DFT results

LDA predicts that polar orthorhombic (Pca21) Hf0.5Zr0.5O2 with Sn on 6.25% of the cation sites ((111) film at -2% biaxial strain, one quasi-random Hf15Zr15Sn2O64 cell, uniform polarization reversal with oxygen crossing the cation planes, through Pbcm) (remark: not checked against measurements) has a polarization reversal barrier of 126.5 meV per formula unit, a reaction energy of polarization switching, E_final − E_initial, without dopant rearrangement of -2.2 meV per formula unit and a P_s along c (ΔP/2) of 66.0 μC/cm2.
PBEsol predicts that HfO2:N,F in the polar Pca21 orthorhombic phase, 1.56% N and 1.56% F anion-site substitution (zero stress, Hf32O62NF supercell, homogeneous switching via Pbcm with O atoms crossing the cation planes) (remark: not checked against measurements) has a polarization reversal barrier of 162.6 meV per formula unit, a reaction energy of polarization switching, E_final − E_initial, without dopant rearrangement of 3.2 meV per formula unit and a P_s along c (ΔP/2) of 67.0 μC/cm2.
LDA predicts that Be/Zr co-substituted wurtzite GaN with cation-site fractions of 8.33% Be and 8.33% Zr (stress-free, one Ga40Be4Zr4N48 SQS, most favourable unconstrained ferroelectric reversal path identified in a cell of 48 f.u.) (remark: not checked against measurements) has a polarization reversal barrier of 102.7 meV per formula unit.
r²SCAN+rVV10 gives Mg/Sn co-substituted wurtzite AlN with cation-site fractions of 25% Mg and 25% Sn (stress-free, one Al24Mg12Sn12N48 SQS, most favourable unconstrained ferroelectric reversal path identified in a cell of 48 f.u.) (remark: not checked against measurements) a polarization reversal barrier of 82.5 meV per formula unit.